Calculated properties

Task: estimate the rev-vdW-DF2 result for the CCCHCHCC/Mo(321) adsorption system.
Answer: shortest interfacial C–Mo bond, adsorbate C to surface Mo 2.04 Å, d_max(C-C) within the adsorbate 1.44 Å and C–H bond length in the adsorbate 1.09 Å